Within WC, In2NAs (Pmc21) is found to have a density of states N(E) averaged over approximately EF ± 0.2 eV of 0.071 states/eV per atom.
Al6PAs5 (P-4m2) was studied in r2SCAN, where its min. optical phonon freq. at Γ (imag. as negative) equals 69.23 1/cm, its mean phonon thermal conductivity κph at a temperature of 300 K equals 56.78 W/m-K, its lattice contribution to the thermal conductivity normal to the c axis at 300 K equals 65.09 W/m-K and its direction-averaged lattice contribution to the thermal conductivity at 300 K with every element isotopically pure equals 56.78 W/m-K.
Within r²SCAN+rVV10, Al2InP3 (P6322) (ε_biax = -3.6% in the (10-10) plane) is found to have a V/N of 17.1 Å³/atom.
ordered MgGeP0.5Sb1.5 (C2) was studied in HLE16, where its harmonic mean of the directional hole effective masses equals 0.165 mₑ.